CrRbTe$_2$ [R-3m]
functional: r2SCANh
calculated smallest direct gap: 1.44 eV
calculated E$_g$ (with SOC): 0.60 eV
ρ$_{calc}$: 5.23 g/cm³
formation energy with respect to competing phases: -23 meV per atom

CuNaO$_2$ [C2/m]
functional: HSE06
calculated smallest direct gap: 2.70 eV
ρ$_{calc}$: 4.31 g/cm³
formation energy with respect to competing phases: 36 meV per atom

MgNi2O3 [Immm]
functional: HSE06
calculated smallest direct gap: 5.00 eV
ρ$_{calc}$: 5.75 g/cm³
formation energy with respect to competing phases: 4 meV per atom

Tl$_2$Si$_2$O$_7$ [P2$_1$/c]
functional: r2SCAN
calculated smallest direct gap: 1.95 eV

alpha-Ge$_3$N$_4$
functional: HSE06
calculated smallest direct gap: 3.91 eV
calculated E$_g$ (with SOC): 3.86 eV

Cd$_2$Hg$_2$TeSe$_3$ [C2]
functional: r2SCANh
calculated smallest direct gap: 0.66 eV
calculated E$_g$ (with SOC): 0.52 eV
ρ$_{calc}$: 6.76 g/cm³
formation energy with respect to competing phases: 29 meV per atom

YMgGaO4 [Pnma]
functional: HSE06
calculated smallest direct gap: 5.61 eV

Nb$_3$LaO$_9$ [Pna2$_1$]
functional: HSE06
calculated smallest direct gap: 3.67 eV